Q: What does r²SCAN give for the V_Si–B complex in NbSi2 (No. 180) (B with 7 Si and 5 Nb neighbors) (remark: not checked against measurements)?
A: The interstitial B–vacancy binding energy without zero-point correction (positive = attractive) is 1.71 eV and the ZPE-corrected binding energy of interstitial boron to the vacancy (positive for attraction) is 1.77 eV.

Q: What does binary-encounter-Bethe (BEB) theory on G0W0 levels//ωB97X-D3(BJ) give for gaseous GeBrI (name: bromoiodogermylene) (remark: this method missed its lab check)?
A: The peak value of the total electron ionisation cross-section Q_ion is 14.0 Å².

Q: What does r2SCAN ΔSCF on r2SCAN+rVV10 geometries give for an O atom (in C3H6O2; bonded to C, and to Si of the surface) of reacted EtCOOH (turned into C4H9O2 (with CH3 from the slab, on Si)) on amorphous SiO2 (OSiMe3: 2.1 nm⁻², OH: 2.1 nm⁻²) (at a coverage of 0.69/nm²) (remark: not checked against measurements; one small patch, and a learned potential made the glass; the surface is metastable, as it has a lower form; other products may be lower)?
A: The core-level O 1s binding-energy shift relative to O bonded to C in gaseous EtCOOH is -1.50 eV, the initial-state part of the O 1s shift (relative to O bonded to C in gaseous EtCOOH) is -0.32 eV and the final-state (screening) part of the O 1s shift (relative to O bonded to C in gaseous EtCOOH) is -1.18 eV.

Task: estimate the RPBE on rescaled r2SCAN geometries result for a free-standing (112) nanofilm (thickness 1.13 nm) of NbAs (No. 109) (asymmetric slab of 10 atomic layers, ordered N adlayer of 3.2 atoms/nm² on the Nb-terminated top surface, T = 300 K, transport along [11-1]) (remark: not checked against measurements; functionals differ widely on its moments).
Answer: ballistic electrical conductance per unit transverse length 2.77 G₀/nm, ballistic conductance normalised to cross-sectional area 0.188 ×10¹⁵ S/m², ballistic conductance per area normalized to the bulk value 5.90, relative conductivity σ/σ_bulk (constant-τ approximation, same τ for both) 3.32 and ballistic conductance ratio G/G_clean (same crystallographic direction) 0.834

Task: estimate the HSE result for In-site Zn paired with In-site Sn in bixbyite In2O3 (defect charge +1, S = 1/2, In positions (6 × O, d_avg = 2.19 Å) and (6 × O, d_avg = 2.19 Å), ~C1 point symmetry) (remark: a lower, rearranged state exists).
Answer: combined contribution of all indium atoms to the net spin magnetisation -0.03 electrons, combined contribution of all oxygen atoms to the net spin magnetisation 1.02 electrons, combined contribution of all tin atoms to the net spin magnetisation 0.00 electrons and combined contribution of all zinc atoms to the net spin magnetisation 0.00 electrons

Task: estimate the transition-state theory on RPBE with r2SCAN+rVV10's prefactor result for a single Mn adatom at a close-packed step of Ag(100) (remark: the same calculation in r2SCAN+rVV10 missed its lab check on barriers).
Answer: terrace diffusion hop rate per path at 25 °C 80000 s⁻¹, terrace diffusion hop rate per path at 100 °C 2.7e+06 s⁻¹, terrace diffusion hop rate per path at 250 °C 1.5e+08 s⁻¹ and terrace diffusion hop rate per path at 400 °C 1.4e+09 s⁻¹

Task: estimate the HSE result for Si-site Mn in zinc-blende SiGe (an ordered alloy, charge -1, spin 2, about Cs symmetry, nucleus: Si with 4 Ge at 2.37 to 2.41 Å, 3.95 Å from the atom with the most spin, mean of 2 alike) (remark: may be spin-contaminated; the isotropic part lacks core polarization).
Answer: ²⁹Si Fermi contact term -4.98 MHz and silicon-29 dipolar hyperfine coupling constant (A∥ − A_iso)/2 -0.39 MHz

Q: What does GGA-PBEsol give for Sn substituting for Si at the (011) twin boundary in MnP-type NiSi (1.51 solute atoms per nm²) (remark: not checked against measurements)?
A: The segregation energy at the most favourable site relative to the corresponding bulk NiSi site, negative if bound is -0.12 eV.

Q: What does DD-RSH-CAM give for Zr-site Cr in HfZrO4 (No. 65) (remark: this method missed its lab check)?
A: The highest stable charge q is 2 e and the minimum stable charge state is -2 e.

Task: estimate the harmonic transition-state theory on optB88-vdW//rev-vdW-DF2 result for the fragmentation of surface-bound Al(C2H5)3 into Al(C2H5)2 and C2H5 adsorbates on Al-terminated Al3Ti(110) after preadsorption of 7.1 × 10¹⁴ Br atoms/cm² (slab cell with a surface area of 1.4 nm²) (remark: the same calculation in rev-vdW-DF2 missed its lab check on clean surfaces' barriers; the layer has a lower arrangement that the search missed; the surface itself rearranges; the search may have missed a lower arrangement of the layer; may include a further rebuilding of the surface; only an estimate, as no saddle converged; may be too fast, as any rise to the separated fragments isn't counted).
Answer: log10 of the probability of reaction per impinging gas molecule at 300 °C, provided the layer does not block it -12.2

Q: What does ωB97M-V//ωB97X-D3(BJ) give for the product complex of the gas-phase protolysis Rh(C2H4)2Cp + CH3CH2OH → Rh(CH3CH2O)(C2H4)2 + CpH (2S+1 = 1) (remark: not checked against measurements)?
A: The enthalpy at 298 K with respect to the infinitely separated reactants is 105.0 kJ/mol.

Task: estimate the harmonic transition-state theory on optB88-vdW//rev-vdW-DF2 result for the elementary step CH3OH* → CH3O* + H* on PF3-covered Ru(0001) with 2.9 preadsorbed PF3 per nm² (slab cell with a surface area of 1.02 nm²) (remark: the same calculation in rev-vdW-DF2 missed its lab check on clean surfaces' barriers; any barrier to entering the layer is left out).
Answer: log10 of the probability of reaction per impinging gas molecule at 300 °C, provided the layer does not block it -1.8

Task: estimate the RPBE result for Mg at the Σ19 (116)[1-10] symmetric tilt grain boundary in bcc Mo (1 solute atom per 0.61 nm²) (remark: the same calculation in r2SCAN missed its lab check).
Answer: E_seg,min (from a bulk Mo substitutional site, negative if bound) -0.94 eV

Q: What does r²SCAN give for interstitial Cr in Ta2C (P-3m1) (remark: not checked against measurements)?
A: The Cr defect formation energy (reference: elemental bulk Cr) is 5.45 eV.

Task: estimate the G0W0@ωB97X-D3(BJ)//ωB97X-D3(BJ) result for gaseous Mg(OH)(Me-amd) (name: (N,N'-dimethylacetamidinato)(hydroxo)magnesium) (remark: not checked against measurements).
Answer: vertical ionization energy from occupied level 14 (counted from the HOMO, degenerate levels as one) 21.3 eV, vertical ionization energy from occupied level 15 (counted from the HOMO, degenerate levels as one) 23.0 eV, vertical ionization energy from occupied level 16 (counted from the HOMO, degenerate levels as one) 23.8 eV, vertical ionization energy from occupied level 17 (counted from the HOMO, degenerate levels as one) 26.5 eV, vertical ionization energy from occupied level 18 (counted from the HOMO, degenerate levels as one) 28.5 eV and vertical ionization energy from occupied level 19 (counted from the HOMO, degenerate levels as one) 29.1 eV

Task: estimate the rev-vdW-DF2 result for the band of the O-H stretch of hydrogen-bonded OH bonded to two Hf (2 modes per cell) at the reacting site before the step O-H* + MoF6 → O-MoF5* + HF on HfO2(-111) (monoclinic, hydroxylated, terminal OH 2.3/nm², bridging OH 2.3/nm²) (1.3 nm² per periodic cell) (remark: not checked against measurements; other bonds also changed, which the equation doesn't show).
Answer: infrared intensity per cell for polarization perpendicular to the surface 73 km/mol